{"compound": "p(2×2) asymmetric-dimer reconstruction of clean Si(100)", "system": "C atom (bonded to H, 2 C and Mg; one of 4 alike) of intact adsorbed MgCp2, surface concentration Γ = 0.85 nm⁻²", "method": "r²SCAN+rVV10", "remark": "partly dissociated, with a bond stretched by over 18%", "bond distance R(C–H) [angstrom]": 1.08, "lower end of the C–C bond-length range [angstrom]": 1.38, "maximum bond distance r_max(C–C) [angstrom]": 1.47, "bond distance R(C–Mg) [angstrom]": 2.45, "height above the topmost non-hydrogen atom of the adsorbate-free surface [angstrom]": 2.2}
{"compound": "silanol-terminated SiO2 (α-cristobalite, (101) face) with 4.9 single ≡Si–OH sites per nm²", "system": "C atom (bonded to 2 H, C and Al; one of 3 alike) of intact adsorbed AlEt3, surface concentration Γ = 0.61 nm⁻²", "method": "r²SCAN+rVV10", "bond distance R(C–H) [angstrom]": 1.10, "length of the C–C bond [angstrom]": 1.54, "bond distance R(C–Al) [angstrom]": 1.98, "height above the topmost non-hydrogen atom of the adsorbate-free surface [angstrom]": 2.7}
{"compound": "CoSi2(111) without adsorbates, its outer trilayer consisting of one Co plane between two Si planes", "system": "C atom (bonded to 2 H, C and S) of intact adsorbed EtSH, surface concentration Γ = 0.91 nm⁻²", "method": "r²SCAN+rVV10", "bond distance R(C–H) [angstrom]": 1.09, "length of the C–C bond [angstrom]": 1.51, "bond distance R(C–S) [angstrom]": 1.84, "height above the topmost non-hydrogen atom of the adsorbate-free surface [angstrom]": 2.8}
{"compound": "bare Ir(111)", "system": "C atom (in C2H5Zn; bonded to 2 H, C and Zn) of reacted ZnEt2 (split into C2H5Zn (on Ir) and C2H5 (on Ir)), coverage 0.98 per nm²", "method": "r²SCAN+rVV10", "remark": "other products may be lower", "bond distance R(C–H) [angstrom]": 1.09, "length of the C–C bond [angstrom]": 1.53, "bond distance R(C–Zn) [angstrom]": 1.95, "height above the topmost non-hydrogen atom of the adsorbate-free surface [angstrom]": 3.9}
{"compound": "pristine C54 TiSi2(001)", "system": "C atom (bonded to H, 2 C and Ru, and to Ti of the surface; C-C 1.49 Å, C-Ru 2.23 Å, C-surface Ti 2.39 Å) of intact adsorbed RuCp2, surface concentration Γ = 0.64 nm⁻²", "method": "r²SCAN+rVV10", "remark": "the thin slab distorts; the surface is metastable, as it has a lower form; partly dissociated, with a bond stretched by over 18%", "bond distance R(C–H) [angstrom]": 1.15, "height above the topmost non-hydrogen atom of the adsorbate-free surface [angstrom]": 2.4}
{"compound": "bare W(110) slab", "system": "C atom (bonded to H and 2 C, and to W of the surface; C-C 1.45 to 1.46 Å, C-surface W 2.19 Å; one of 2 alike) of intact adsorbed pyridine, surface concentration Γ = 0.88 nm⁻²", "method": "r²SCAN+rVV10", "bond distance R(C–H) [angstrom]": 1.08, "height above the topmost non-hydrogen atom of the adsorbate-free surface [angstrom]": 2.3}
{"compound": "gaseous tetrakis(tert-butoxo)hafnium (Hf(OtBu)4)", "system": "C atom (bonded to 3 H and C; one of 12 alike), free molecule", "method": "r²SCAN+rVV10", "bond distance R(C–H) [angstrom]": 1.09, "length of the C–C bond [angstrom]": 1.53}
{"compound": "bare Ru(0001) slab", "system": "C atom (bonded to H and 2 C, and to Ru of the surface; C-C 1.44 Å, C-surface Ru 2.59 Å) of intact adsorbed PhSH, surface concentration Γ = 0.99 nm⁻²", "method": "r²SCAN+rVV10", "remark": "at best metastable, as a reacted form is lower", "bond distance R(C–H) [angstrom]": 1.10, "height above the topmost non-hydrogen atom of the adsorbate-free surface [angstrom]": 2.0}
{"compound": "bare α-Al2O3 (0001) substrate", "system": "C atom (in C2H5Al; bonded to 3 H and C) of reacted AlEt3 (split into C2H5Al (on O) and 2 × C2H5 (on Al)), surface concentration Γ = 0.73 nm⁻²", "method": "r²SCAN+rVV10", "remark": "other products may be lower", "bond distance R(C–H) [angstrom]": 1.09, "length of the C–C bond [angstrom]": 1.54, "height above the topmost non-hydrogen atom of the adsorbate-free surface [angstrom]": 3.0}
{"compound": "hydroxylated monoclinic HfO2 (-111) facet with 2.3 terminal OH and 2.3 μ-OH groups per nm²", "system": "C atom (bonded to 3 H and In; one of 2 alike) of intact adsorbed InMe3, surface concentration Γ = 0.76 nm⁻²", "method": "r²SCAN+rVV10", "bond distance R(C–H) [angstrom]": 1.09, "bond distance R(C–In) [angstrom]": 2.16, "height above the topmost non-hydrogen atom of the adsorbate-free surface [angstrom]": 2.5}
{"compound": "AlN", "system": "hydrogen interstitial adjacent to carbon substituting for nitrogen, Cs geometry, charge q = 0", "method": "HSE06 at r²SCAN's lattice", "length of the defect's C-H bond [angstrom]": 1.095}
{"compound": "bare Mo(110) slab", "system": "C atom (in C8H10O2Ru; bonded to 3 H and C; one of 2 alike) of the adsorbed product of the step Ru(dmbd)(CO)3 → Ru(dmbd)(CO)2* + CO* (dmbd = 2,3-dimethylbutadiene), surface concentration Γ = 0.89 nm⁻²", "method": "r²SCAN+rVV10", "remark": "the product may have lower forms", "bond distance R(C–H) [angstrom]": 1.09, "length of the C–C bond [angstrom]": 1.50, "height above the topmost non-hydrogen atom of the adsorbate-free surface [angstrom]": 4.3}
{"compound": "bare Rh(111) slab", "system": "C atom (bonded to 3 H and Al) of intact adsorbed AlMe2Cl, surface concentration Γ = 1.01 nm⁻²", "method": "r²SCAN+rVV10", "remark": "partly dissociated, with a bond stretched by over 18%; at best metastable, as a reacted form is lower", "bond distance R(C–H) [angstrom]": 1.09, "bond distance R(C–Al) [angstrom]": 1.95, "height above the topmost non-hydrogen atom of the adsorbate-free surface [angstrom]": 3.7}
{"compound": "amorphous InGaZnO4 with 6.9 OH per nm²", "system": "C atom (bonded to 3 H and C; one of 2 alike) of intact adsorbed AlMe2(OiPr), coverage 0.86 per nm²", "method": "r²SCAN+rVV10", "remark": "one small patch, and a learned potential made the glass; the surface is metastable, as it has a lower form; a bond of the surface opens", "bond distance R(C–H) [angstrom]": 1.09, "length of the C–C bond [angstrom]": 1.51, "height above the topmost non-hydrogen atom of the adsorbate-free surface [angstrom]": 1.6}
{"compound": "gaseous tetramethoxygermane (Ge(OMe)4)", "system": "C atom (bonded to 3 H and O; one of 4 alike), free molecule", "method": "r²SCAN+rVV10", "bond distance R(C–H) [angstrom]": 1.09, "bond distance R(C–O) [angstrom]": 1.43}
{"compound": "4H-SiC(0001) with a monolayer of OH (one on each top Si site)", "system": "C atom (in C5H9N2, which has no bond to the surface; bonded to H, C and N; one of 2 alike) of reacted 1,3-dimethylimidazol-2-ylidene (turned into C5H9N2 (with H from the slab, with no bond to the surface)), surface concentration Γ = 1.02 nm⁻²", "method": "r²SCAN+rVV10", "remark": "an idealized termination; other products may be lower", "bond distance R(C–H) [angstrom]": 1.08, "length of the C–C bond [angstrom]": 1.36, "bond distance R(C–N) [angstrom]": 1.38, "height above the topmost non-hydrogen atom of the adsorbate-free surface [angstrom]": 4.0}